First-principles data

Ga-Zn-O in the amorphous phase (Ga:Zn at. ratio 5:1), O atom (neighbours Zn at 1.89 Å (which has 3 O), Ga at 1.91 Å (5 O), Ga at 1.94 Å (6 O)), defect-free, quenched sample 6 | LAK ΔSCF on r2SCAN geometries (remark: not checked against measurements; a learned potential made the glass) | O 1s core-level binding energy shift relative to the O average in the defect-free film: -1.11 eV
MgO, Na replacing Mg neighboring N replacing O, charge +3, spin 1/2, about C1 symmetry, nucleus: O with 1 N at 1.37 Å and 6 Mg at 2.18 to 2.47 Å, 1.37 Å from the atom with the most spin | HSE06 | a_iso(¹⁷O): -16.3 MHz | A_dip(¹⁷O) (A∥ = A_iso + 2A_dip): -28.1 MHz | nuclear quadrupole coupling constant of ¹⁷O: -12.6 MHz | asymmetry of the EFG tensor: 0.34 | Voronoi spin population of the atom: 0.147 electrons | l = 0 projected spin population in the atom's PAW sphere: 0.003 electrons
cleavage of SiH₂Cl₂* into SiH₂Cl* + Cl* on a NiSi₂(111) slab terminated by Si and pre-covered by 7.8 CO per nm², 1.15 nm² cell | harmonic transition-state theory on optB88-vdW//rev-vdW-DF2 (remark: the same calculation in rev-vdW-DF2 missed its lab check on clean surfaces' barriers; the surface itself rearranges; the layer rearranges into a lower form than its reference; an adsorbed state may be short-lived; the layer has a lower arrangement that the search missed; counts from the reactant's rearranged layer; the top may be too high, as its layer is in a higher form than the reactant's; the layer is metastable) | log10(k_f/s⁻¹) at 200 °C: 4.9 | log10(k_f/s⁻¹) at 300 °C: 6.1 | log10(k_f/s⁻¹) at 400 °C: 7.0
hydroxylated bixbyite Y2O3(111), with 3.1 bridging OH per nm², C atom (in C2H5S; bonded to 3 H and C) of reacted EtSH (split into C2H5S (on Y) and H (on O)), coverage 0.52 per nm² | r2SCAN ΔSCF on r2SCAN+rVV10 geometries (remark: its lab check passed, but had no case like this; other products may be lower) | binding energy E_b of the carbon 1s level with respect to the vacuum level of the surface without adsorbates (calibrated to one measured line): 289.12 eV
Hf-substituted GaN (P63mc, Ga-site dopant fraction 6.25%, dopant concentration 2.7×10²¹ cm⁻³), periodic array of neutral dopants, at the undoped r2SCAN lattice, no spin-orbit coupling | r2SCAN (remark: not checked against measurements) | number of free electrons per dopant atom: 1
Mo(acac)3 adsorbed on Mo(110) precovered with 4.6 CH3 per nm², 1.75 nm² cell, acac: acetylacetonate | rev-vdW-DF2 (remark: this method missed its lab check on clean surfaces) | adsorption energy (negative values indicate binding): -3.38 eV | coverage-induced change in adsorption energy from the clean surface (positive if weaker): 3.45 eV
InGaZnO₄ (amorphous, low density, 5.24 g/cm³), Ga atom (bonded to 4 O; 3.90 Å from the defect) at an O vacancy with one H 3.7 Å away (charge -1; as H on metal; the missing O was bonded to 1 In and 2 Zn; the metals nearest to the vacant site are In at 1.7 Å, Zn at 1.8 Å, Zn at 1.9 Å, Zn at 2.5 Å and Zn at 3.2 Å) | r2SCAN (remark: such values missed their lab check; a learned potential made the glass; metals trap two of the electrons, and in HSE06 such forms are almost never as stable as charge +1; the sign means little, as η is near 1) | C_Q(⁷¹Ga): 15.2 MHz | asymmetry η_Q of the quadrupole coupling tensor: 0.92
interstitial Ca in amorphous SiOCN containing 11% H, charge 0, mean over cells' lowest sites | r2SCAN (remark: not checked against measurements; the glass is a bond-switching model) | heat of solution relative to bulk Ca: -1.70 eV | formation energy with μ_Ca set to the energy of an isolated Ca atom: -3.80 eV